Within r2SCAN, KCrSe₂ (R3̄m) is found to have a density ρ of 4.39 g/cm3, an energy above the lowest-energy combination of other phases of -57 meV atom⁻¹ and an atomisation energy per atom of 3.48 eV per atom.